Task: estimate the r2SCAN-D4//ωB97X-D3(BJ) result for the gas-phase dissociative ionization e⁻ + Mo(C2Me2)(CO)5 → Mo(C2Me2)(CO)4 + CO⁺ + 2 e⁻ (C2Me2: 2-butyne) (remark: not checked against measurements).
Answer: 0 K thermochemical threshold energy 14.92 eV